Formula, Symmetry, Case, Theory, Result, experiment
C1 Hf4 N1 Sn2, P-3m1, -, DFT (PBEsol), density 12.20 g/cm³; mean distance to the nearest neighbour 2.443 Å; lattice constant a 3.269 Å; lattice constant c 14.38 Å; mean distance from the Hf site to its 3 nearest neighbours 2.252 Å, -
ordered Cd0.5Hg0.5S, P-6m2, -, rVV10, density 5.409 g/cm³; mean distance to the nearest neighbour 2.509 Å; lattice constant a 4.269 Å; lattice constant c 14.67 Å; mean distance from the Hg site to its 3 nearest neighbours 2.520 Å, -
C2 Si1 Zr1, P3m1, P3m1 atomic arrangement with 12% mixed pairs, DFT (PBE), density 4.432 g/cm³; mean distance to the nearest neighbour 2.005 Å; lattice constant a 3.333 Å; lattice constant c 22.33 Å, -
HfGe2TiO8, Cmmm, -, DFT (PBE), density 6.427 g/cm³; mean distance to the nearest neighbour 1.949 Å; lattice constant a 6.517 Å; lattice constant b 6.613 Å; lattice constant c 5.989 Å; mean distance from the Ge site to its 6 nearest neighbours 1.941 Å, -
delta-tantalum nitride, -, -, DFT (PBE), density 14.99 g/cm³; mean distance to the nearest neighbour 2.210 Å; lattice constant a 4.420 Å; mean distance from the Ta site to its 6 nearest neighbours 2.210 Å, "density 15.6 g/cm³ (δ, fcc), a = 4.336 Å (δ, fcc)"
As1 Au1 O2, P4mm, -, DFT (PBE), density 8.736 g/cm³; mean distance to the nearest neighbour 2.085 Å; lattice constant a 3.549 Å; mean distance from the As site to its 4 nearest neighbours 1.968 Å, -
As1 Cs2 I1 Ni1, Ima2, -, DFT-LDA, density 5.017 g/cm³; mean distance to the nearest neighbour 2.808 Å; lattice constant a 6.381 Å; lattice constant b 14.38 Å; lattice constant c 7.595 Å; mean distance from the Ni site to its 2 nearest neighbours 2.249 Å, -
vacancy-ordered double perovskite rubidium hafnium chloride, -, -, DFT (PBE), density 3.306 g/cm³; mean distance to the nearest neighbour 2.732 Å; lattice constant a 10.41 Å; mean distance from the Rb site to its 12 nearest neighbours 3.685 Å, -